Computed values

Formula  Space group  Case  Method  Remark  Result  lab value
cubic ZnCdAl4O8  F-43m, No. 216  -  DFT-r2SCAN  -  directionally averaged hole effective mass (harmonic mean) 0.940 m_0  -
rhombohedral Si5C3Ge2  R3m, No. 160  point defect C_Si⁰ (site 5 of 5), 30-site supercell, all Δμ = 0 relative to the elemental phases  revPBE  doubtful: it includes the strain energy of another functional's geometry  defect formation enthalpy ΔH_f 3.42 eV  -
LiMgN  P42/mmc  (101) surface, 5.8 Å film  HSE06@PBE  -  CBM depth below vacuum 1.99 eV  -
Al2NP  P3m1  under -2% of biaxial strain in the (0001) plane (on the ordered crystal's own axes)  PW91  -  calculated energy of the lowest unoccupied state relative to the highest occupied state 0.000 eV  -
orthorhombic TaVO5  Pmn21, No. 31  -  DFT-r2SCAN  doubtful: it includes the strain energy of another functional's geometry  ΔH_f -2.75 eV atom⁻¹  -
hcp Cu  P63/mmc  (11-20) surface, 3.8 Å film  SevenNet-l3i5 (machine-learned potential)  -  γ_surf 1.59 J/m^2  Cu (Fm-3m): mean surface energy = 1.725 J/m² (crystal-vapour)
monoclinic WMo2AlN4  Cm, No. 8  -  r²SCAN+SOC  -  density of states within about 0.2 eV of the Fermi energy 0.353 states/eV per atom  -
monoclinic TaPO (010)  P21/c, No. 14  slab thickness = 5.7 Å  DFT-r2SCAN  -  CBM depth below vacuum 4.72 eV  -
rhombohedral InGaSeTe  R3m, No. 160  2D slab, layer count 1  PET-MAD-S 1.6+D3(BJ) (machine-learned potential)  -  ΔH_f -0.48 eV atom⁻¹  -
In2GaSb3  P3m1  neutral Ga vacancy, 24-atom cell  DFT-PBEsol  doubtful  density of states within about 0.4 eV of the Fermi energy 0.307 states/eV per atom  -
orthorhombic FeCoB  Fmmm, No. 69  -  DFT-PBE  -  density of states within about 0.4 eV of the Fermi energy 0.861 states/eV per atom; spin polarization near the Fermi level -27.42 %; largest local magnetic moment (spin contribution) 1.820 Bohr magnetons  -
tetragonal TaNbSe8  P422, No. 89  -  PBE+SOC  doubtful: it includes the strain energy of another functional's geometry  ΔH_f -0.51 eV atom⁻¹  -
Mg2Zn2S3Se  P3m1  -  DFT-PBEsol  -  ΔH_f -1.07 eV atom⁻¹  -
trigonal PbGe11  P3m1, No. 156  point defect Va_Ge⁰ (site 3 of 11), in the germanium-rich limit, using a cell of 48 atoms  DFT-PBE  doubtful: it includes the strain energy of another functional's geometry  defect formation enthalpy ΔH_f -0.78 eV  -
orthorhombic SnGeO4 (100)  Cmmm, No. 65  slab thickness = 6.5 Å  DFT-HSE06  -  valence band maximum below the vacuum level 9.40 eV  -
orthorhombic VPtNi (110)  Imm2, No. 44  slab thickness = 10.8 Å  DFT-PBE  -  E_vac − E_F 4.99 eV  -
orthorhombic GeSiO4  Pmmm, No. 47  point defect Va_O⁰ (next to 1 Ge and 2 Si), 36-site supercell, all Δμ = 0 relative to the elemental phases  DFT-PBEsol  -  defect formation enthalpy ΔH_f 4.78 eV  -
Hf2SSe2Te  Pm  sheet, 2 layers  rev-vdW-DF2  doubtful  E_vac − E_F 5.09 eV  -
BeZrB  P-6m2  -  PET-MAD-S 1.6 (machine-learned potential)  -  volume per atom 11.8 Å3/atom  -
BiSbSeTe2  -  point defect Va_Sb⁰ (next to 2 Se and 4 Te) in a sheet, 20-atom host supercell  DFT-PBE  -  height difference Δz between the highest and lowest atoms 7.479 Å; mean outward displacement of first-shell atoms from the defect site -0.037 Å; maximum host-atom displacement 1.287 Å  -
monoclinic Fe2SSe  P21/m, No. 11  2D slab, 3-layer  rVV10  doubtful  energy of cleavage 0.49 J/m^2  -
rhombohedral Sc3Al2N5  R-3m, No. 166  -  DFT-PBE  -  lattice parameter a 3.080 Å; unit-cell edge length c 37.66 Å  -
orthorhombic Ga2AlP3 (100)  Imm2, No. 44  slab thickness = 5.8 Å  SCAN  -  CBM depth below vacuum 5.11 eV  -
rock-salt hafnium carbide (001)  -  slab thickness = 18.4 Å  DFT-PBEsol  -  mean nearest-neighbor separation 2.265 Å; film thickness (nucleus to nucleus) 16.13 Å; shortest interatomic distance 2.201 Å  -